Relaxed structures from a DFT study of Co substituting for Al at the Σ5 (210)[001] symmetric tilt grain boundary in CsCl-type NiAl

They can include metastable forms and reference structures, such as a clean host or a free molecule. Learned potentials proposed many of the starting structures, and made any amorphous part.

A periodic cell (Al87CoNi88, net moment 2.4 μB), relaxed in r2SCAN with the first 24 atoms held:
176
Lattice="5.7275 6.4036 0 -5.7275 6.4036 0 0 0 28.8485" pbc="T T T"
Al -2.148 4.396 0.746
Al 0.716 4.396 0.746
Al 3.58 4.396 0.746
Al 0.716 10.8 0.746
Ni -3.58 6.177 1.605
Ni -0.716 6.177 1.605
Ni 2.148 6.177 1.605
Ni 5.012 6.177 1.605
Al 0.716 1.721 1.888
Al -2.148 8.125 1.888
Al 0.716 8.125 1.888
Al 3.58 8.125 1.888
Ni -2.148 4.043 27.233
Ni 0.716 4.044 27.233
Ni 3.58 4.043 27.233
Ni 0.716 10.447 27.233
Al -0.716 2.226 28.099
Al -3.58 8.63 28.099
Al -0.716 8.63 28.099
Al 2.148 8.63 28.099
Ni -5.012 6.721 28.502
Ni -2.148 6.721 28.502
Ni 0.716 6.721 28.502
Ni 3.58 6.721 28.502
Ni -0.716 3.614 2.638
Ni 2.148 3.614 2.638
Ni -0.716 10.018 2.638
Ni 2.149 10.017 2.638
Al -2.148 5.54 3.39
Al 0.715 5.54 3.39
Al 3.58 5.54 3.39
Al 0.717 11.943 3.39
Ni -0.716 1.115 3.925
Ni -3.581 7.52 3.924
Ni -0.716 7.52 3.923
Ni 2.147 7.519 3.924
Al -2.148 2.992 4.582
Al 0.714 2.993 4.58
Al -2.148 9.397 4.58
Al 0.717 9.397 4.58
Ni -3.58 4.891 5.269
Ni -0.717 4.891 5.269
Ni 2.147 4.891 5.267
Ni -0.716 11.294 5.266
Al -5.012 6.833 5.875
Al -2.148 6.834 5.872
Al 0.715 6.833 5.875
Al 3.579 6.833 5.874
Ni -0.716 2.334 6.494
Ni -3.582 8.74 6.486
Ni -0.715 8.74 6.487
Ni 2.146 8.738 6.494
Al -2.149 4.269 7.176
Al 0.714 4.269 7.176
Al 3.579 4.27 7.176
Al 0.716 10.672 7.177
Ni -3.577 6.208 7.814
Ni -0.722 6.208 7.814
Ni 2.145 6.207 7.812
Ni 5.012 6.207 7.812
Al 0.717 1.723 8.44
Al -2.149 8.131 8.43
Al 0.712 8.126 8.44
Al 3.578 8.123 8.44
Ni -0.725 3.66 9.092
Ni 2.145 3.659 9.096
Ni -0.717 10.062 9.096
Ni 2.153 10.063 9.093
Al 0.709 5.56 9.739
Al 3.578 5.563 9.741
Al 0.719 11.964 9.739
Al -2.15 5.57 9.755
Ni -0.71 1.067 10.375
Ni -3.581 7.487 10.367
Ni -0.719 7.486 10.367
Ni 2.138 7.47 10.375
Al -2.15 2.987 10.975
Al 0.709 3.009 10.977
Al -2.15 9.404 10.972
Al 0.718 9.412 10.977
Ni -3.567 4.882 11.688
Ni -0.733 4.883 11.687
Ni 2.14 4.893 11.679
Ni -0.713 11.296 11.68
Al -4.989 6.824 12.303
Co -2.15 6.829 12.267
Al 0.689 6.825 12.303
Al 3.577 6.828 12.304
Ni -0.705 2.334 12.809
Ni -3.565 8.75 12.811
Ni 2.133 8.738 12.809
Ni -0.735 8.751 12.811
Al -2.149 4.14 13.665
Al 0.715 4.167 13.671
Al 3.577 4.182 13.672
Al 0.713 10.57 13.672
Ni -3.539 6.073 14.062
Ni -0.762 6.073 14.062
Ni 2.135 6.083 14.074
Ni 5.02 6.083 14.074
Al -0.716 1.993 15.168
Al -3.578 8.403 15.168
Al -0.724 8.403 15.168
Al 2.14 8.396 15.168
Ni -5.003 6.614 16.019
Ni -2.15 6.622 16.028
Ni 0.701 6.613 16.019
Ni 3.576 6.617 16.024
Al -3.581 4.669 16.303
Al -0.721 4.668 16.303
Al 2.145 4.673 16.309
Al -0.72 11.077 16.31
Ni -2.152 2.777 17.053
Ni 0.716 2.78 17.057
Ni -2.152 9.186 17.069
Ni 0.708 9.183 17.057
Al -0.715 0.852 17.803
Al -3.583 7.259 17.812
Al -0.719 7.259 17.812
Al 2.141 7.255 17.803
Ni -2.15 5.276 18.341
Ni 0.71 5.277 18.341
Ni 3.577 5.28 18.347
Ni 0.717 11.681 18.341
Al -0.72 3.4 18.998
Al 2.144 3.404 19.002
Al -0.717 9.807 19.002
Al 2.147 9.804 18.998
Ni 0.712 1.505 19.685
Ni -2.15 7.91 19.687
Ni 0.715 7.909 19.685
Ni 3.577 7.904 19.681
Al -3.581 5.967 20.292
Al -0.719 5.967 20.292
Al 2.144 5.966 20.292
Al 5.012 5.966 20.292
Ni -2.149 4.06 20.909
Ni 0.711 4.061 20.908
Ni 3.578 4.063 20.908
Ni 0.717 10.465 20.907
Al -0.719 2.127 21.593
Al -3.582 8.532 21.594
Al -0.716 8.533 21.594
Al 2.147 8.531 21.593
Ni -5.013 6.593 22.231
Ni -2.149 6.595 22.23
Ni 0.715 6.593 22.231
Ni 3.578 6.592 22.23
Al -3.58 4.674 22.855
Al -0.718 4.674 22.855
Al 2.146 4.673 22.855
Al -0.716 11.077 22.855
Ni -2.148 2.738 23.513
Ni 0.714 2.737 23.514
Ni -2.149 9.142 23.513
Ni 0.716 9.141 23.514
Al -0.717 0.833 24.159
Al -3.58 7.238 24.159
Al -0.717 7.238 24.159
Al 2.148 7.237 24.159
Ni -2.148 5.324 24.794
Ni 0.715 5.324 24.794
Ni 3.579 5.323 24.794
Ni 0.716 11.727 24.794
Al -0.716 3.394 25.393
Al 2.147 3.394 25.393
Al -0.716 9.798 25.393
Al 2.148 9.798 25.393
Ni 0.716 1.506 26.104
Ni -2.148 7.909 26.105
Ni 0.716 7.91 26.104
Ni 3.58 7.909 26.104
Al -3.58 5.967 26.727
Al -0.716 5.968 26.727
Al 2.148 5.967 26.726
Al 5.012 5.967 26.726

A slab (Al87CoNi88, net moment 2.3 μB), relaxed in r2SCAN with the first 24 atoms held:
176
Lattice="5.7275 6.4036 0 -5.7275 6.4036 0 0 0 40.62" pbc="T T F"
Ni -2.148 4.039 18.481
Ni 0.717 4.04 18.481
Ni 3.581 4.039 18.481
Ni 0.717 10.443 18.481
Al -0.716 2.218 19.343
Al -3.579 8.622 19.343
Al -0.715 8.622 19.343
Al 2.149 8.622 19.343
Ni -5.011 6.712 19.749
Ni -2.147 6.712 19.749
Ni 0.717 6.712 19.749
Ni 3.58 6.712 19.749
Al -2.148 4.391 20.841
Al 0.717 4.391 20.841
Al 3.581 4.391 20.841
Al 0.717 10.795 20.841
Ni -3.579 6.17 21.699
Ni -0.716 6.17 21.699
Ni 2.149 6.17 21.699
Ni 5.013 6.17 21.699
Al 0.717 1.718 21.979
Al -2.147 8.121 21.979
Al 0.717 8.121 21.979
Al 3.58 8.121 21.979
Al -0.719 1.965 6.49
Al -3.628 8.346 6.503
Al 2.19 8.347 6.504
Al -0.719 8.289 6.645
Ni -5.051 6.583 7.213
Ni 3.612 6.583 7.212
Ni -2.234 6.606 7.264
Ni 0.796 6.606 7.263
Al -3.598 4.682 7.619
Al 2.159 4.682 7.618
Al -0.719 11.056 7.638
Al -0.719 4.762 7.668
Ni -2.112 2.824 8.3
Ni 0.675 2.824 8.301
Ni -2.22 9.19 8.298
Ni 0.781 9.19 8.298
Al -0.719 0.841 9.056
Al -3.629 7.249 9.065
Co -0.719 7.253 9.057
Al 2.191 7.25 9.064
Ni -2.182 5.318 9.62
Ni 0.745 5.319 9.62
Ni 3.598 5.259 9.635
Ni 0.692 11.661 9.635
Al -0.718 9.711 10.22
Al -0.718 3.408 10.266
Al 2.12 3.393 10.263
Al 2.171 9.796 10.264
Ni -2.201 7.878 10.94
Ni 0.764 7.877 10.94
Ni 0.691 1.477 10.972
Ni 3.602 7.88 10.971
Al -0.718 5.982 11.505
Al -3.6 5.942 11.564
Al 2.165 5.942 11.564
Al 5.01 5.932 11.562
Ni 3.588 4.01 12.166
Ni -2.139 4.053 12.184
Ni 0.705 4.053 12.184
Ni 0.704 10.414 12.166
Al -0.717 8.494 12.832
Al 2.153 8.511 12.85
Al -0.717 2.117 12.865
Al -3.587 8.511 12.851
Ni -5.018 6.576 13.502
Ni -2.148 6.57 13.487
Ni 0.715 6.57 13.486
Ni 3.585 6.577 13.502
Al -3.586 4.657 14.108
Al -0.717 4.665 14.113
Al 2.153 4.657 14.108
Al -0.717 11.055 14.107
Ni -2.152 2.734 14.769
Ni 0.72 2.734 14.769
Ni -2.145 9.126 14.755
Ni 0.713 9.127 14.754
Al -0.716 0.832 15.421
Al -3.578 7.23 15.414
Al -0.716 7.227 15.411
Al 2.146 7.231 15.414
Ni -2.151 5.315 16.039
Ni 0.719 5.316 16.039
Ni 3.583 5.32 16.037
Ni 0.714 11.724 16.037
Al -0.716 3.388 16.646
Al 2.153 3.388 16.644
Al -0.715 9.79 16.641
Al 2.144 9.791 16.644
Ni 0.719 1.503 17.355
Ni -2.145 7.903 17.353
Ni 0.714 7.903 17.353
Ni 3.577 7.906 17.355
Al -3.579 5.962 17.974
Al -0.715 5.961 17.973
Al 2.149 5.962 17.974
Al 5.012 5.963 17.974
Ni -0.715 3.609 22.73
Ni 2.149 3.609 22.73
Ni -0.714 10.013 22.73
Ni 2.149 10.013 22.73
Al -2.147 5.535 23.484
Al 0.717 5.535 23.484
Al 3.581 5.535 23.484
Al 0.717 11.939 23.484
Ni -0.716 1.115 24.012
Ni -3.579 7.519 24.012
Ni -0.716 7.519 24.012
Ni 2.148 7.519 24.012
Al -2.148 2.991 24.673
Al 0.716 2.991 24.673
Al -2.147 9.394 24.673
Al 0.716 9.394 24.673
Ni -3.58 4.889 25.365
Ni -0.716 4.889 25.365
Ni 2.148 4.889 25.365
Ni -0.716 11.292 25.365
Al -5.012 6.832 25.958
Al -2.148 6.832 25.957
Al 0.715 6.832 25.957
Al 3.579 6.832 25.958
Ni -0.716 2.335 26.587
Ni -3.58 8.738 26.587
Ni -0.716 8.738 26.587
Ni 2.147 8.738 26.587
Al -2.149 4.258 27.27
Al 0.715 4.258 27.27
Al 3.579 4.258 27.27
Al 0.715 10.661 27.27
Ni -3.581 6.196 27.889
Ni -0.717 6.196 27.889
Ni 2.147 6.196 27.889
Ni 5.01 6.196 27.889
Al 0.715 1.711 28.522
Al -2.149 8.114 28.522
Al 0.715 8.114 28.522
Al 3.579 8.114 28.522
Ni -0.718 3.621 29.192
Ni 2.146 3.621 29.192
Ni -0.718 10.024 29.192
Ni 2.146 10.025 29.192
Al -2.15 5.549 29.806
Al 0.714 5.549 29.806
Al 3.578 5.549 29.806
Al 0.714 11.952 29.806
Ni -0.718 1.063 30.436
Ni -3.582 7.467 30.436
Ni -0.718 7.467 30.436
Ni 2.146 7.467 30.436
Al -2.15 2.99 31.122
Al 0.714 2.99 31.122
Al -2.15 9.393 31.122
Al 0.714 9.393 31.122
Ni -3.582 4.916 31.705
Ni -0.719 4.916 31.705
Ni 2.145 4.916 31.705
Ni -0.719 11.32 31.705
Al -5.014 6.878 32.378
Al -2.15 6.878 32.378
Al 0.713 6.878 32.378
Al 3.577 6.878 32.378
Ni -0.718 2.39 32.995
Ni -3.582 8.794 32.996
Ni -0.718 8.794 32.996
Ni 2.145 8.794 32.996
Al -2.15 4.277 33.717
Al 0.714 4.277 33.717
Al 3.577 4.277 33.717
Al 0.714 10.68 33.717
Ni -3.582 6.19 34.12
Ni -0.719 6.19 34.12
Ni 2.145 6.19 34.12
Ni 5.009 6.19 34.12

A slab (Al87CoNi88, net moment 2.5 μB), relaxed in r2SCAN with the first 24 atoms held:
176
Lattice="5.7275 6.4036 0 -5.7275 6.4036 0 0 0 40.62" pbc="T T F"
Ni -2.148 4.039 18.481
Ni 0.717 4.04 18.481
Ni 3.581 4.039 18.481
Ni 0.717 10.443 18.481
Al -0.716 2.218 19.343
Al -3.579 8.622 19.343
Al -0.715 8.622 19.343
Al 2.149 8.622 19.343
Ni -5.011 6.712 19.749
Ni -2.147 6.712 19.749
Ni 0.717 6.712 19.749
Ni 3.58 6.712 19.749
Al -2.148 4.391 20.841
Al 0.717 4.391 20.841
Al 3.581 4.391 20.841
Al 0.717 10.795 20.841
Ni -3.579 6.17 21.699
Ni -0.716 6.17 21.699
Ni 2.149 6.17 21.699
Ni 5.013 6.17 21.699
Al 0.717 1.718 21.979
Al -2.147 8.121 21.979
Al 0.717 8.121 21.979
Al 3.58 8.121 21.979
Al -0.721 1.953 6.506
Al -3.517 8.35 6.51
Al 2.075 8.351 6.511
Co -0.715 8.598 6.616
Ni -5.008 6.609 7.203
Ni -2.115 6.592 7.226
Ni 0.676 6.589 7.226
Ni 3.567 6.608 7.203
Al -3.567 4.707 7.621
Al -0.721 4.671 7.601
Al 2.128 4.705 7.619
Al -0.72 11.065 7.605
Ni -2.148 2.794 8.295
Ni 0.707 2.793 8.295
Ni -2.231 9.222 8.361
Ni 0.793 9.224 8.363
Al -0.72 0.83 9.038
Al -3.59 7.236 9.043
Al 2.152 7.236 9.043
Al -0.719 7.303 9.005
Ni -2.126 5.302 9.627
Ni 0.69 5.301 9.625
Ni 3.569 5.289 9.621
Ni 0.72 11.693 9.622
Al -0.719 3.377 10.254
Al 2.12 3.394 10.273
Al -0.719 9.804 10.257
Al 2.17 9.798 10.274
Ni -2.151 7.89 10.924
Ni 0.714 7.891 10.924
Ni 0.705 1.46 10.952
Ni 3.585 7.864 10.952
Al -3.575 5.948 11.555
Al 2.14 5.948 11.555
Al 5.01 5.939 11.556
Al -0.718 5.961 11.555
Ni -2.139 4.034 12.179
Ni 0.705 4.035 12.179
Ni 3.573 4.029 12.184
Ni 0.719 10.433 12.184
Al -3.583 8.507 12.844
Al -0.717 8.509 12.84
Al 2.148 8.507 12.844
Al -0.717 2.102 12.852
Ni -5.01 6.571 13.494
Ni -2.147 6.578 13.494
Ni 0.714 6.578 13.494
Ni 3.576 6.571 13.494
Al -3.575 4.658 14.111
Al -0.717 4.661 14.115
Al 2.142 4.658 14.112
Al -0.717 11.06 14.112
Ni -2.148 2.727 14.763
Ni 0.716 2.727 14.763
Ni -2.15 9.13 14.758
Ni 0.717 9.13 14.757
Al -0.716 0.826 15.415
Al -3.58 7.23 15.415
Al -0.716 7.231 15.414
Al 2.148 7.23 15.415
Ni -2.147 5.317 16.045
Ni 0.716 5.318 16.045
Ni 3.579 5.317 16.038
Ni 0.717 11.721 16.037
Al -0.715 3.387 16.644
Al 2.148 3.387 16.643
Al -0.715 9.79 16.642
Al 2.148 9.79 16.643
Ni 0.716 1.501 17.355
Ni -2.147 7.905 17.353
Ni 0.716 7.904 17.353
Ni 3.58 7.905 17.354
Al -3.58 5.962 17.975
Al -0.715 5.962 17.976
Al 2.149 5.962 17.975
Al 5.012 5.962 17.974
Ni -0.715 3.609 22.73
Ni 2.149 3.609 22.73
Ni -0.715 10.013 22.73
Ni 2.149 10.013 22.73
Al -2.147 5.535 23.484
Al 0.717 5.535 23.484
Al 3.581 5.535 23.484
Al 0.717 11.938 23.484
Ni -0.716 1.115 24.012
Ni -3.579 7.518 24.012
Ni -0.716 7.518 24.012
Ni 2.148 7.518 24.012
Al -2.148 2.99 24.673
Al 0.716 2.99 24.673
Al -2.147 9.394 24.673
Al 0.716 9.394 24.673
Ni -3.58 4.888 25.364
Ni -0.716 4.888 25.364
Ni 2.148 4.888 25.364
Ni -0.716 11.292 25.365
Al -5.012 6.831 25.957
Al -2.148 6.831 25.957
Al 0.716 6.832 25.957
Al 3.579 6.832 25.957
Ni -0.716 2.334 26.586
Ni -3.58 8.738 26.586
Ni -0.716 8.738 26.586
Ni 2.147 8.738 26.587
Al -2.149 4.257 27.269
Al 0.715 4.257 27.269
Al 3.579 4.257 27.269
Al 0.715 10.66 27.269
Ni -3.581 6.195 27.888
Ni -0.717 6.195 27.888
Ni 2.147 6.195 27.888
Ni 5.01 6.195 27.888
Al 0.715 1.71 28.522
Al -2.149 8.114 28.522
Al 0.715 8.114 28.522
Al 3.578 8.114 28.522
Ni -0.718 3.62 29.192
Ni 2.146 3.62 29.192
Ni -0.718 10.024 29.192
Ni 2.146 10.024 29.192
Al -2.15 5.548 29.806
Al 0.714 5.548 29.806
Al 3.578 5.548 29.806
Al 0.714 11.951 29.806
Ni -0.718 1.062 30.435
Ni -3.582 7.466 30.435
Ni -0.718 7.466 30.435
Ni 2.146 7.466 30.435
Al -2.15 2.989 31.121
Al 0.713 2.989 31.121
Al -2.15 9.392 31.121
Al 0.714 9.392 31.121
Ni -3.583 4.915 31.704
Ni -0.719 4.915 31.704
Ni 2.145 4.915 31.704
Ni -0.719 11.319 31.704
Al -5.014 6.877 32.377
Al -2.15 6.877 32.377
Al 0.713 6.877 32.377
Al 3.577 6.877 32.377
Ni -0.718 2.389 32.995
Ni -3.582 8.793 32.995
Ni -0.718 8.793 32.995
Ni 2.145 8.793 32.995
Al -2.15 4.276 33.717
Al 0.713 4.276 33.717
Al 3.577 4.276 33.717
Al 0.713 10.679 33.717
Ni -3.582 6.188 34.12
Ni -0.719 6.188 34.12
Ni 2.145 6.188 34.12
Ni 5.009 6.188 34.12

A slab (Al87CoNi88, net moment 3.9 μB), relaxed in r2SCAN with the first 24 atoms held:
176
Lattice="5.7275 6.4036 0 -5.7275 6.4036 0 0 0 40.62" pbc="T T F"
Ni -2.148 4.039 18.481
Ni 0.717 4.04 18.481
Ni 3.581 4.039 18.481
Ni 0.717 10.443 18.481
Al -0.716 2.218 19.343
Al -3.579 8.622 19.343
Al -0.715 8.622 19.343
Al 2.149 8.622 19.343
Ni -5.011 6.712 19.749
Ni -2.147 6.712 19.749
Ni 0.717 6.712 19.749
Ni 3.58 6.712 19.749
Al -2.148 4.391 20.841
Al 0.717 4.391 20.841
Al 3.581 4.391 20.841
Al 0.717 10.795 20.841
Ni -3.579 6.17 21.699
Ni -0.716 6.17 21.699
Ni 2.149 6.17 21.699
Ni 5.013 6.17 21.699
Al 0.717 1.718 21.979
Al -2.147 8.121 21.979
Al 0.717 8.121 21.979
Al 3.58 8.121 21.979
Al -0.721 1.966 6.499
Al -3.585 8.37 6.499
Al -0.722 8.37 6.499
Al 2.143 8.37 6.499
Ni -5.017 6.618 7.209
Ni -2.153 6.618 7.209
Ni 0.71 6.618 7.209
Ni 3.575 6.618 7.209
Al -3.585 4.709 7.62
Al -0.721 4.709 7.62
Al 2.142 4.71 7.62
Al -0.722 11.113 7.62
Ni -2.153 2.816 8.29
Ni 0.711 2.816 8.291
Ni -2.154 9.22 8.291
Ni 0.71 9.22 8.29
Al -0.72 0.849 9.042
Al -3.584 7.252 9.042
Al -0.721 7.252 9.042
Al 2.143 7.253 9.042
Ni -2.152 5.291 9.627
Ni 0.712 5.292 9.627
Ni 3.576 5.292 9.627
Ni 0.712 11.695 9.627
Al -0.719 3.386 10.252
Al 2.144 3.386 10.252
Al -0.72 9.79 10.252
Al 2.144 9.79 10.252
Ni 0.713 1.476 10.948
Ni -2.151 7.879 10.948
Ni 0.712 7.879 10.948
Ni 3.576 7.879 10.948
Al -3.582 5.948 11.554
Al -0.719 5.948 11.554
Al 2.145 5.948 11.554
Al 5.009 5.948 11.554
Ni -2.15 4.03 12.176
Ni 0.714 4.03 12.176
Ni 3.578 4.03 12.176
Ni 0.714 10.433 12.176
Al -0.718 2.106 12.847
Al -3.582 8.509 12.847
Al -0.718 8.509 12.847
Al 2.146 8.509 12.847
Ni -5.013 6.575 13.492
Ni -2.149 6.575 13.492
Ni 0.715 6.575 13.492
Ni 3.579 6.575 13.492
Al -3.581 4.659 14.109
Al -0.717 4.659 14.109
Al 2.147 4.659 14.109
Al -0.717 11.062 14.109
Ni -2.148 2.73 14.759
Ni 0.715 2.73 14.76
Ni -2.148 9.133 14.76
Ni 0.715 9.133 14.76
Al -0.716 0.828 15.414
Al -3.58 7.232 15.414
Al -0.716 7.232 15.414
Al 2.147 7.232 15.414
Ni -2.148 5.319 16.037
Ni 0.716 5.319 16.037
Ni 3.58 5.319 16.038
Ni 0.716 11.722 16.037
Al -0.716 3.388 16.643
Al 2.148 3.388 16.643
Al -0.716 9.792 16.643
Al 2.148 9.791 16.643
Ni 0.716 1.502 17.354
Ni -2.148 7.905 17.354
Ni 0.716 7.905 17.354
Ni 3.58 7.905 17.354
Al -3.579 5.962 17.973
Al -0.715 5.962 17.974
Al 2.148 5.962 17.973
Al 5.012 5.962 17.974
Ni -0.715 3.609 22.73
Ni 2.15 3.61 22.73
Ni -0.715 10.013 22.73
Ni 2.149 10.013 22.73
Al -2.147 5.535 23.485
Al 0.716 5.535 23.484
Al 3.581 5.536 23.484
Al 0.718 11.939 23.484
Ni -0.715 1.115 24.012
Ni -3.579 7.519 24.011
Ni -0.716 7.519 24.011
Ni 2.147 7.519 24.012
Al -2.148 2.991 24.674
Al 0.716 2.991 24.672
Al -2.147 9.394 24.673
Al 0.717 9.394 24.672
Ni -3.581 4.888 25.368
Ni -0.715 4.889 25.368
Ni 2.148 4.889 25.364
Ni -0.716 11.293 25.364
Al -5.012 6.832 25.958
Al -2.148 6.832 25.957
Al 0.715 6.832 25.958
Al 3.579 6.834 25.956
Ni -0.715 2.335 26.588
Ni -3.581 8.738 26.584
Ni -0.716 8.738 26.585
Ni 2.145 8.739 26.588
Al -2.149 4.259 27.272
Al 0.717 4.257 27.27
Al 3.579 4.257 27.27
Al 0.713 10.661 27.271
Ni -3.581 6.193 27.89
Ni -0.718 6.193 27.89
Ni 2.148 6.197 27.886
Ni 5.009 6.197 27.886
Al 0.716 1.712 28.524
Al -2.149 8.113 28.518
Al 0.713 8.115 28.524
Al 3.578 8.117 28.519
Ni -0.718 3.628 29.192
Ni 2.15 3.619 29.196
Ni -0.721 10.023 29.196
Ni 2.147 10.032 29.193
Al 0.717 5.547 29.805
Al 3.578 5.547 29.805
Al -2.15 5.56 29.824
Al 0.71 11.951 29.805
Ni -0.721 1.065 30.43
Ni -3.59 7.469 30.425
Ni -0.71 7.468 30.426
Ni 2.149 7.469 30.43
Al -2.15 2.991 31.111
Al 0.712 2.995 31.124
Al -2.15 9.367 31.126
Al 0.715 9.398 31.125
Ni -3.585 4.919 31.713
Ni -0.716 4.92 31.713
Ni 2.154 4.911 31.7
Ni -0.728 11.315 31.701
Al -5.011 6.875 32.357
Co -2.15 6.87 32.36
Al 0.71 6.876 32.358
Al 3.577 6.87 32.377
Ni -0.727 2.381 32.98
Ni -3.564 8.766 32.997
Ni -0.738 8.766 32.997
Ni 2.154 8.784 32.98
Al 0.723 4.243 33.711
Al -2.15 4.257 33.695
Al 3.577 4.257 33.715
Al 0.704 10.645 33.712
Ni -3.581 6.17 34.086
Ni -0.721 6.17 34.086
Ni 2.133 6.165 34.107
Ni 5.022 6.165 34.107

A slab (Al87CoNi88, net moment 3.6 μB), relaxed in r2SCAN with the first 24 atoms held:
176
Lattice="5.7275 6.4036 0 -5.7275 6.4036 0 0 0 40.62" pbc="T T F"
Ni -2.148 4.039 18.481
Ni 0.717 4.04 18.481
Ni 3.581 4.039 18.481
Ni 0.717 10.443 18.481
Al -0.716 2.218 19.343
Al -3.579 8.622 19.343
Al -0.715 8.622 19.343
Al 2.149 8.622 19.343
Ni -5.011 6.712 19.749
Ni -2.147 6.712 19.749
Ni 0.717 6.712 19.749
Ni 3.58 6.712 19.749
Al -2.148 4.391 20.841
Al 0.717 4.391 20.841
Al 3.581 4.391 20.841
Al 0.717 10.795 20.841
Ni -3.579 6.17 21.699
Ni -0.716 6.17 21.699
Ni 2.149 6.17 21.699
Ni 5.013 6.17 21.699
Al 0.717 1.718 21.979
Al -2.147 8.121 21.979
Al 0.717 8.121 21.979
Al 3.58 8.121 21.979
Al -0.721 1.966 6.499
Al -3.585 8.37 6.499
Al -0.721 8.37 6.499
Al 2.142 8.37 6.499
Ni -5.017 6.618 7.209
Ni -2.153 6.618 7.209
Ni 0.711 6.618 7.21
Ni 3.574 6.618 7.21
Al -3.585 4.709 7.62
Al -0.721 4.709 7.62
Al 2.142 4.709 7.62
Al -0.721 11.113 7.62
Ni -2.153 2.816 8.291
Ni 0.711 2.816 8.291
Ni -2.154 9.22 8.291
Ni 0.71 9.219 8.291
Al -0.72 0.849 9.042
Al -3.584 7.252 9.042
Al -0.721 7.252 9.042
Al 2.143 7.252 9.042
Ni -2.152 5.291 9.627
Ni 0.712 5.291 9.627
Ni 3.576 5.291 9.627
Ni 0.712 11.695 9.627
Al -0.72 3.386 10.252
Al 2.144 3.386 10.253
Al -0.72 9.79 10.253
Al 2.144 9.79 10.252
Ni 0.712 1.476 10.948
Ni -2.151 7.879 10.948
Ni 0.712 7.879 10.948
Ni 3.576 7.879 10.948
Al -3.582 5.948 11.554
Al -0.719 5.948 11.554
Al 2.145 5.948 11.554
Al 5.009 5.948 11.554
Ni -2.15 4.03 12.176
Ni 0.714 4.03 12.176
Ni 3.578 4.03 12.176
Ni 0.714 10.433 12.176
Al -0.718 2.106 12.847
Al -3.582 8.509 12.848
Al -0.718 8.509 12.847
Al 2.146 8.509 12.847
Ni -5.013 6.575 13.492
Ni -2.149 6.575 13.492
Ni 0.715 6.575 13.492
Ni 3.579 6.575 13.492
Al -3.581 4.658 14.109
Al -0.717 4.658 14.109
Al 2.147 4.659 14.109
Al -0.717 11.062 14.109
Ni -2.148 2.729 14.76
Ni 0.715 2.729 14.76
Ni -2.148 9.133 14.76
Ni 0.715 9.133 14.76
Al -0.716 0.828 15.415
Al -3.58 7.232 15.414
Al -0.716 7.232 15.414
Al 2.147 7.232 15.414
Ni -2.148 5.319 16.037
Ni 0.716 5.319 16.038
Ni 3.58 5.319 16.038
Ni 0.716 11.722 16.037
Al -0.716 3.388 16.643
Al 2.148 3.388 16.643
Al -0.716 9.791 16.643
Al 2.148 9.791 16.643
Ni 0.716 1.502 17.354
Ni -2.148 7.905 17.354
Ni 0.716 7.905 17.354
Ni 3.58 7.905 17.354
Al -3.579 5.962 17.973
Al -0.716 5.962 17.973
Al 2.148 5.962 17.973
Al 5.012 5.962 17.974
Ni -0.715 3.609 22.73
Ni 2.149 3.61 22.73
Ni -0.714 10.013 22.729
Ni 2.149 10.013 22.73
Al -2.147 5.535 23.485
Al 0.717 5.535 23.484
Al 3.581 5.535 23.485
Al 0.717 11.938 23.484
Ni -0.716 1.116 24.011
Ni -3.581 7.518 24.012
Ni -0.714 7.518 24.011
Ni 2.149 7.519 24.011
Al -2.147 2.991 24.673
Al 0.715 2.991 24.672
Al -2.147 9.394 24.671
Al 0.717 9.395 24.672
Ni -3.581 4.89 25.367
Ni -0.715 4.89 25.367
Ni 2.149 4.888 25.367
Ni -0.717 11.291 25.366
Al -5.014 6.831 25.957
Al -2.148 6.832 25.956
Al 0.717 6.831 25.957
Al 3.579 6.832 25.957
Ni -0.716 2.336 26.586
Ni -3.582 8.737 26.581
Ni -0.716 8.737 26.581
Ni 2.147 8.739 26.586
Al -2.149 4.257 27.27
Al 0.717 4.256 27.273
Al 3.579 4.255 27.272
Al 0.713 10.66 27.273
Ni -3.582 6.194 27.886
Ni -0.717 6.194 27.886
Ni 2.148 6.194 27.89
Ni 5.009 6.194 27.89
Al 0.715 1.711 28.519
Al -2.15 8.118 28.515
Al 0.713 8.115 28.519
Al 3.578 8.115 28.52
Ni -0.717 3.62 29.193
Ni 2.151 3.621 29.204
Ni -0.723 10.024 29.204
Ni 2.146 10.023 29.194
Al -2.15 5.547 29.806
Al 0.713 5.549 29.807
Al 3.577 5.547 29.812
Al 0.714 11.953 29.807
Ni -0.722 1.063 30.431
Ni -3.573 7.471 30.421
Ni -0.727 7.471 30.42
Ni 2.149 7.467 30.431
Al -2.151 2.986 31.125
Al 0.712 2.987 31.119
Al 0.715 9.391 31.119
Al -2.151 9.406 31.15
Ni -3.58 4.911 31.707
Ni -0.721 4.91 31.707
Ni 2.122 4.926 31.719
Ni -0.697 11.329 31.719
Al -4.994 6.885 32.357
Al -2.15 6.876 32.378
Al 0.693 6.885 32.357
Al 3.577 6.867 32.375
Ni -0.711 2.38 32.996
Ni -3.592 8.784 32.999
Ni -0.709 8.784 32.999
Ni 2.138 8.783 32.996
Co 3.577 4.322 33.611
Al -2.15 4.261 33.713
Al 0.731 4.261 33.72
Al 0.695 10.664 33.719
Ni -3.586 6.171 34.118
Ni -0.715 6.171 34.118
Ni 2.103 6.206 34.088
Ni 5.052 6.206 34.088
